| crystal | symmetry | case | method | remark | result |
|---|---|---|---|---|---|
| Al6 Ga1 In1 N8 | P3m1 | - | DFT (PBEsol) | - | volume 11 Å³ per atom |
| Au2 F8 Mg1 | C2/m | ε_biax = -4.5% in the (001) plane | SevenNet-l3i5+D3(BJ) (machine-learned potential) | without LO-TO splitting | highest Γ-point phonon frequency 642 cm⁻¹ |